{"formula": "CrF3Na4O2", "sg": "P2_1/m", "xc": "r2SCAN+rVV10", "cell volume per atom [Å^3/atom]": 11}
{"formula": "Fe2Mn3O6", "sg": "C2/m", "xc": "r2SCAN+U+rVV10", "cell volume per atom [Å^3/atom]": 11}
{"formula": "UCo2Ga2", "sg": "I4/mmm", "xc": "r2SCAN", "E_f [eV atom⁻¹]": -0.2}
{"formula": "Ba3Cr4Mn2As6", "sg": "I4/mmm", "xc": "PBE", "cell volume per atom [Å^3/atom]": 22}